{"formula": "TiSe", "sg": "P63/mmc", "case": "(0001) biaxial strain, ε = +2.4%", "xc": "DFT-PBEsol", "remark": "without LO-TO splitting", "ω_max(Γ) [cm^-1]": 267}
{"formula": "PbSiAs2", "sg": "R3m", "xc": "DFT-PBEsol", "volume [A^3/atom]": 26.8}
{"formula": "spinel Y2CdS4", "sg": "Fd-3m", "case": "+3% biaxial strain in the (001) plane, other dimensions held", "xc": "DFT (LDA)", "effective mass of electrons [m0]": 0.19}
{"formula": "TiMoS4", "sg": "P-6m2", "xc": "BLYP", "remark": "doubtful: it includes the strain energy of another functional's geometry", "formation enthalpy [eV per atom]": -0.90}